DFT results

| compound | space group | case | functional | remark | formation energy from the elements [eV per atom] | measured |
|---|---|---|---|---|---|---|
| AlSnSb | #164 | - | r²SCAN+rVV10 | doubtful: it includes the strain energy of another functional's geometry | 0.0 | - |
| C24H14N2O2S2 | #14 | - | rVV10 | - | -0.1 | - |
| NbRu5C4 | #123 | - | HSE | - | 0.8 | - |
| Pb4ZnS4Se | R3m | - | GGA-PBEsol | - | -0.5 | - |
| rock-salt mercury oxide | #225 | started as I4/mmm | MACE-MPA-0 (machine-learned potential) | - | -0.3 | HgO (montroydite, Pnma): formation enthalpy = -21.71 kcal/mol (red form) |
| ordered Ba0.5Sr0.5O | #164 | - | r²SCAN | - | -2.8 | - |
| BaCa2Cu2Ga2 | #166 | - | r²SCAN | - | -0.3 | - |
| Au3Cu2 | #166 | - | r²SCAN+SOC | - | 0.0 | - |
| Ta2WTiSe8 | #187 | - | vdW-DF3-opt1 | doubtful: it includes the strain energy of another functional's geometry | -0.8 | - |
| Nb3Ir3Ge2Si | #189 | - | LAK | doubtful: it includes the strain energy of another functional's geometry | -0.6 | - |
| TaMoSi2C4 | #156 | P3m1 order with 30% unlike pairs | HSE | doubtful: it includes the strain energy of another functional's geometry | 0.2 | - |
| cubic Ti3Sb | - | - | LAK | - | -0.3 | - |
| Na2PdBr6 | #148 | - | LDA | - | -1.1 | - |
| Ta2CuCo3Ni2 | #65 | - | GGA-PBEsol | - | -0.3 | - |
| In3GaNAs3 | R3m | - | MACE-MPA-0 (machine-learned potential) | - | 0.0 | - |
| cadmium hexafluorozirconate (CdZrF6) | #148 | - | HSE | - | -3.4 | - |